DFT results

a free pair of neutral sodium and bismuth atoms (lowest electronic state found, head-on collision, by centre-of-mass energy) was studied in scalar-relativistic LDA (remark: not checked against measurements; lacks spin-orbit coupling, which matters here), where its classical turning point at 1 eV equals 2.092 Å, its classical turning point at 3 eV equals 1.921 Å, its classical turning point at 10 eV equals 1.618 Å, its classical turning point at 30 eV equals 1.326 Å and its classical turning point at 100 eV equals 1.040 Å. a free pair of neutral lutetium and platinum atoms (lowest electronic state found, head-on collision, by centre-of-mass energy) was studied in scalar-relativistic PBE0 (remark: not checked against measurements), where its classical turning point at 300 eV equals 0.984 Å, its classical turning point at 1000 eV equals 0.760 Å and its classical turning point at 3000 eV equals 0.579 Å. Within scalar-relativistic r2SCAN, a free pair of neutral cesium and tungsten atoms (lowest electronic state found, head-on collision, by centre-of-mass energy) (remark: not checked against measurements; lacks spin-orbit coupling, which matters here) is found to have a classical turning point at 1 eV of 2.330 Å, a classical turning point at 3 eV of 2.132 Å, a classical turning point at 10 eV of 1.859 Å, a classical turning point at 30 eV of 1.586 Å and a classical turning point at 100 eV of 1.284 Å. a free pair of neutral hydrogen and carbon atoms (lowest electronic state found, head-on collision, by centre-of-mass energy) was studied in scalar-relativistic ωB97M-V (remark: not checked against measurements), where its classical turning point at 1 eV equals 0.741 Å, its classical turning point at 3 eV equals 0.694 Å, its classical turning point at 10 eV equals 0.592 Å, its classical turning point at 30 eV equals 0.4547 Å, its classical turning point at 100 eV equals 0.2843 Å and its classical turning point at 300 eV equals 0.1495 Å. a free pair of neutral strontium and lutetium atoms (lowest electronic state found, head-on collision, by centre-of-mass energy) was studied in scalar-relativistic PBE0 (remark: not checked against measurements), where its classical turning point at 1 eV equals 2.521 Å, its classical turning point at 3 eV equals 2.200 Å, its classical turning point at 10 eV equals 1.820 Å, its classical turning point at 30 eV equals 1.505 Å, its classical turning point at 100 eV equals 1.188 Å and its classical turning point at 300 eV equals 0.931 Å. Within scalar-relativistic CCSD(T), a free pair of neutral sulfur and nickel atoms (lowest electronic state found, head-on collision, by centre-of-mass energy) (remark: not checked against measurements) is found to have a classical turning point at 3000 eV of 0.3186 Å. an isolated pair of neutral Pt and Au atoms (lowest electronic state found, head-on collision, by centre-of-mass energy) was studied in scalar-relativistic PBE0 (remark: not checked against measurements), where its classical turning point at 300 eV equals 1.029 Å, its classical turning point at 1000 eV equals 0.787 Å and its classical turning point at 3000 eV equals 0.594 Å. an isolated pair of neutral Ba and La atoms (lowest electronic state found, head-on collision, by centre-of-mass energy) was studied in scalar-relativistic CCSD(T) (remark: not checked against measurements), where its classical turning point at 1 eV equals 2.524 Å, its classical turning point at 3 eV equals 2.312 Å, its classical turning point at 10 eV equals 2.023 Å, its classical turning point at 30 eV equals 1.723 Å, its classical turning point at 100 eV equals 1.375 Å and its classical turning point at 300 eV equals 1.043 Å. an isolated pair of neutral Ne and Pd atoms (lowest electronic state found, head-on collision, by centre-of-mass energy) was studied in scalar-relativistic ωB97M-V (remark: not checked against measurements), where its classical turning point at 1000 eV equals 0.4847 Å and its classical turning point at 3000 eV equals 0.3178 Å. a free pair of neutral gallium and bromine atoms (lowest electronic state found, head-on collision, by centre-of-mass energy) was studied in scalar-relativistic CCSD(T) (remark: not checked against measurements), where its classical turning point at 1000 eV equals 0.596 Å and its classical turning point at 3000 eV equals 0.4143 Å. Within scalar-relativistic PBE0, an isolated pair of neutral Cd and In atoms (lowest electronic state found, head-on collision, by centre-of-mass energy) (remark: not checked against measurements) is found to have a classical turning point at 1000 eV of 0.717 Å and a classical turning point at 3000 eV of 0.519 Å. a free pair of neutral ruthenium and mercury atoms (lowest electronic state found, head-on collision, by centre-of-mass energy) was studied in scalar-relativistic PBE0 (remark: not checked against measurements), where its classical turning point at 1 eV equals 2.243 Å, its classical turning point at 3 eV equals 2.047 Å, its classical turning point at 10 eV equals 1.792 Å, its classical turning point at 30 eV equals 1.531 Å, its classical turning point at 100 eV equals 1.235 Å and its classical turning point at 300 eV equals 0.983 Å. Within scalar-relativistic PBE0, an isolated pair of neutral Zr and Hg atoms (lowest electronic state found, head-on collision, by centre-of-mass energy) (remark: not checked against measurements) is found to have a classical turning point at 1 eV of 2.287 Å, a classical turning point at 3 eV of 2.094 Å, a classical turning point at 10 eV of 1.815 Å, a classical turning point at 30 eV of 1.530 Å, a classical turning point at 100 eV of 1.226 Å and a classical turning point at 300 eV of 0.976 Å. Within scalar-relativistic Hartree-Fock, a free pair of neutral gallium and platinum atoms (lowest electronic state found, head-on collision, by centre-of-mass energy) (remark: not checked against measurements) is found to have a classical turning point at 300 eV of 0.900 Å, a classical turning point at 1000 eV of 0.669 Å and a classical turning point at 3000 eV of 0.4945 Å. Within scalar-relativistic PBE0, a free pair of neutral magnesium and lutetium atoms (lowest electronic state found, head-on collision, by centre-of-mass energy) (remark: not checked against measurements) is found to have a classical turning point at 1 eV of 2.419 Å, a classical turning point at 3 eV of 2.072 Å, a classical turning point at 10 eV of 1.661 Å, a classical turning point at 30 eV of 1.331 Å, a classical turning point at 100 eV of 1.013 Å and a classical turning point at 300 eV of 0.752 Å. Within scalar-relativistic r2SCAN, a free pair of neutral nitrogen and bismuth atoms (lowest electronic state found, head-on collision, by centre-of-mass energy) (remark: not checked against measurements) is found to have a classical turning point at 1000 eV of 0.4918 Å and a classical turning point at 3000 eV of 0.3273 Å. a free pair of neutral beryllium and rhenium atoms (lowest electronic state found, head-on collision, by centre-of-mass energy) was studied in scalar-relativistic CCSD(T) (remark: not checked against measurements; lacks spin-orbit coupling, which matters here), where its classical turning point at 1 eV equals 1.765 Å, its classical turning point at 3 eV equals 1.555 Å, its classical turning point at 10 eV equals 1.297 Å, its classical turning point at 30 eV equals 1.047 Å and its classical turning point at 100 eV equals 0.793 Å. a free pair of neutral cadmium and xenon atoms (lowest electronic state found, head-on collision, by centre-of-mass energy) was studied in scalar-relativistic LDA (remark: not checked against measurements), where its classical turning point at 1000 eV equals 0.732 Å and its classical turning point at 3000 eV equals 0.528 Å. Within scalar-relativistic ωB97M-V, a free pair of neutral selenium and tantalum atoms (lowest electronic state found, head-on collision, by centre-of-mass energy) (remark: not checked against measurements; lacks spin-orbit coupling, which matters here) is found to have a classical turning point at 1 eV of 1.778 Å, a classical turning point at 3 eV of 1.724 Å, a classical turning point at 10 eV of 1.600 Å, a classical turning point at 30 eV of 1.414 Å, a classical turning point at 100 eV of 1.149 Å and a classical turning point at 300 eV of 0.905 Å. a free pair of neutral krypton and technetium atoms (lowest electronic state found, head-on collision, by centre-of-mass energy) was studied in scalar-relativistic CCSD(T) (remark: not checked against measurements), where its classical turning point at 1 eV equals 2.444 Å, its classical turning point at 10 eV equals 1.736 Å, its classical turning point at 30 eV equals 1.451 Å, its classical turning point at 100 eV equals 1.153 Å, its classical turning point at 300 eV equals 0.902 Å and its classical turning point at 1000 eV equals 0.644 Å. Within scalar-relativistic CCSD(T), a free pair of neutral titanium and ruthenium atoms (lowest electronic state found, head-on collision, by centre-of-mass energy) (remark: not checked against measurements; less sure, as one determinant describes the pair poorly) is found to have a classical turning point at 1 eV of 1.470 Å, a classical turning point at 3 eV of 1.432 Å and a classical turning point at 10 eV of 1.341 Å. a free pair of neutral argon and cesium atoms (lowest electronic state found, head-on collision, by centre-of-mass energy) was studied in scalar-relativistic r2SCAN (remark: not checked against measurements), where its classical turning point at 1000 eV equals 0.601 Å and its classical turning point at 3000 eV equals 0.4077 Å. a free pair of neutral argon and zirconium atoms (lowest electronic state found, head-on collision, by centre-of-mass energy) was studied in scalar-relativistic CCSD(T) (remark: not checked against measurements), where its classical turning point at 1 eV equals 2.336 Å, its classical turning point at 3 eV equals 2.024 Å, its classical turning point at 10 eV equals 1.704 Å, its classical turning point at 30 eV equals 1.397 Å, its classical turning point at 100 eV equals 1.075 Å and its classical turning point at 300 eV equals 0.810 Å. Within scalar-relativistic Hartree-Fock, the isolated neutral Cs–Cs diatomic system (lowest electronic state found, head-on collision, by centre-of-mass energy) (remark: not checked against measurements) is found to have a classical turning point at 1 eV of 3.341 Å, a classical turning point at 3 eV of 2.754 Å, a classical turning point at 10 eV of 2.249 Å, a classical turning point at 30 eV of 1.841 Å, a classical turning point at 100 eV of 1.414 Å and a classical turning point at 300 eV of 1.062 Å.